ZnAg₂La₆ (P3̄m1, #164) by GGA-PBEsol -> C33 72.13 GPa, C44 12.18 GPa, Voigt-Reuss-Hill Poisson ratio ν_VRH 0.355, speed of sound (longitudinal, polycrystalline) 2.916 km/s, polycrystalline transverse sound velocity 1.384 km/s, Debye temperature ΘD from the average sound velocity 151.4 K
PtAgCu2 (R-3m) by GGA-PBEsol -> C33 274.0 GPa, C44 47.87 GPa, Voigt-Reuss-Hill Poisson ratio ν_VRH 0.340, speed of sound (longitudinal, polycrystalline) 4.495 km/s, polycrystalline transverse sound velocity 2.213 km/s, Debye temperature ΘD from the average sound velocity 308.8 K
Cu₂Pd₃Mg (P3̄m1, #164) by GGA-PBEsol -> C33 274.1 GPa, C44 48.26 GPa, Voigt-Reuss-Hill Poisson ratio ν_VRH 0.341, speed of sound (longitudinal, polycrystalline) 4.891 km/s, polycrystalline transverse sound velocity 2.405 km/s, Debye temperature ΘD from the average sound velocity 336.7 K
CrMo₄Ta₃ (P4/mmm, #123) by GGA-PBEsol -> C33 437.2 GPa, C44 81.47 GPa, Voigt-Reuss-Hill Poisson ratio ν_VRH 0.322, speed of sound (longitudinal, polycrystalline) 5.471 km/s, polycrystalline transverse sound velocity 2.804 km/s, Debye temperature ΘD from the average sound velocity 374.1 K
Al₄PtIr₃ (P4/mmm, #123) by GGA-PBEsol -> C33 269.1 GPa, C44 114.4 GPa, Voigt-Reuss-Hill Poisson ratio ν_VRH 0.310, speed of sound (longitudinal, polycrystalline) 5.228 km/s, polycrystalline transverse sound velocity 2.741 km/s, Debye temperature ΘD from the average sound velocity 381.9 K
In₄P₃As (P3m1, #156) by GGA-PBEsol -> C33 124.5 GPa, C44 24.83 GPa, Voigt-Reuss-Hill Poisson ratio ν_VRH 0.295, empirically estimated Vickers hardness 4.559 GPa, speed of sound (longitudinal, polycrystalline) 4.561 km/s, polycrystalline transverse sound velocity 2.458 km/s
Zr4CoPt (P4/mcc) by GGA-PBEsol -> C33 220.5 GPa, C44 34.07 GPa, Voigt-Reuss-Hill Poisson ratio ν_VRH 0.390, speed of sound (longitudinal, polycrystalline) 4.507 km/s, polycrystalline transverse sound velocity 1.915 km/s, Debye temperature ΘD from the average sound velocity 243.0 K
In₂V₄CN (P3̄m1, #164) by r²SCAN -> C33 286.7 GPa, C44 106.0 GPa, Voigt-Reuss-Hill Poisson ratio ν_VRH 0.254, speed of sound (longitudinal, polycrystalline) 6.361 km/s, polycrystalline transverse sound velocity 3.653 km/s, Debye temperature ΘD from the average sound velocity 512.0 K
ZnTi₄N₃ (P6₃/mmc, #194) by GGA-PBEsol -> C33 321.5 GPa, C44 116.0 GPa, Voigt-Reuss-Hill Poisson ratio ν_VRH 0.239
Ni₉Zr₂Y (R3̄m, #166) by r²SCAN -> C33 301.3 GPa, C44 65.83 GPa, Voigt-Reuss-Hill Poisson ratio ν_VRH 0.320, speed of sound (longitudinal, polycrystalline) 5.758 km/s, polycrystalline transverse sound velocity 2.965 km/s, Debye temperature ΘD from the average sound velocity 416.4 K
Al₄GaN₅ (I4̄, #82) by GGA-PBEsol -> C33 283.5 GPa, C44 172.1 GPa, Voigt-Reuss-Hill Poisson ratio ν_VRH 0.255, empirically estimated Vickers hardness 17.47 GPa, speed of sound (longitudinal, polycrystalline) 9.553 km/s, polycrystalline transverse sound velocity 5.476 km/s
Ni₇Ta₆ (R3̄m, #166) by GGA-PBEsol -> C33 422.7 GPa, C44 91.76 GPa, Voigt-Reuss-Hill Poisson ratio ν_VRH 0.301, speed of sound (longitudinal, polycrystalline) 5.192 km/s, polycrystalline transverse sound velocity 2.768 km/s, Debye temperature ΘD from the average sound velocity 387.3 K